Simulation summary

Task: estimate the optB88-vdW result for neutral Sb on the Hf site (3-fold site) in Hf3C2Sb (P63/mmc) (48-atom supercell, referenced to the pure elements) (remark: doubtful: it includes the strain energy of another functional's geometry).
Answer: E_f 5.24 eV

Task: estimate the r²SCAN result for MgCo4Ga3 (R-3m).
Answer: V/N 11.8 Å³ per atom

Q: What does DFT-LDA give for Si5C (P-3m1)?
A: The electronic density of states near the Fermi level (within about 0.4 eV) is 0.126 states/eV per atom.

Q: What does r²SCAN give for a (001)-oriented surface of TcKO3 (P21/m) (film thickness 6.5 Å) (remark: doubtful: it includes the strain energy of another functional's geometry)?
A: The γ_surf is 0.13 J/m².